Simulation summary

Mn-Cu-Zn compound MnCu2Zn6 [#12], (010) face, 7.6 Å thin film by r2SCAN (remark: not the ground state) => largest atomic spin magnetic moment 4.130 μB